First-principles data

DFT (PBEsol) predicts that CrRh$_4$ (space group I4/m) has a volume per atom of 13 Å^3/atom.
DFT (PBEsol) predicts that Mo$_4$Ru$_5$Ag (space group C2/m) has a calculated band-gap energy of 0.0 eV.
DFT (PBEsol) predicts that Sr$_2$CuGaO$_3$S (space group P4/nmm) (+1.8% shear strain between [001] and [110]) has a m$_h$* (harmonic average over directions) of 0.851 m_0, a strain energy per atom of 0.866 meV atom⁻¹ and a shear component of the stress tensor of 1.065 GPa.
hybrid DFT (HSE06) predicts that Cs$_2$KHfOF$_5$ (space group I4mm) has an elastic stiffness constant C$_{33}$ of 57.32 GPa, an elastic stiffness constant C$_{44}$ of 15.08 GPa, a Hill-averaged Poisson ratio of 0.279, a polycrystalline longitudinal sound velocity of 3.363 km s⁻¹, a transverse acoustic velocity v$_T$ in polycrystalline form of 1.862 km s⁻¹ and a Θ$_D$ (elastic) of 226.4 K.
HISS predicts that DyCuPb (space group P4$_2$/mmc) (remark: doubtful: the cells may be in different spin or electronic states, so their differences needn't come from the stated change) has a magnetization M of 1.7 Bohr magnetons per atom.
PET-OMat-S (machine-learned potential) predicts that ZrPt$_4$Au$_4$ (space group I4/mmm) has a lowest zone-centre optic mode frequency (negative when imaginary) of 75.44 cm⁻¹.
v2-sregTM predicts that CoNi4Ag3 (space group P4mm) (+3% biaxial strain in the (100) plane) has a DOS within ~0.2 eV of E$_F$ of 0.917 states/eV per atom, a spin polarization P close to the Fermi level of -63.12 % and a highest spin magnetic moment among all atomic sites of 1.914 μ_B.
DFT-LDA gives Mg$_2$Cd$_5$ZnO$_8$ (space group P4mm) a calculated band-gap energy of 0.0 eV.
BEEF-vdW predicts that Pt5Au (space group Cmmm) has a DOS within ~0.2 eV of E$_F$ of 1.479 states/eV per atom.
PBEsol+SOC predicts that lanthanum pyrosilicate (space group C2/m) (remark: doubtful) has a m$_h$* (harmonic average over directions) of 1.269 m_0.
DFT (PBEsol) gives Ni$_6$Cu$_5$Al (space group Immm) a volume per atom of 11 Å^3/atom.
MACE-MPA-0 (machine-learned potential) predicts that NaAg3HfTe4 (space group P-43m) has a lowest zone-centre optic mode frequency (negative when imaginary) of 25.37 cm⁻¹.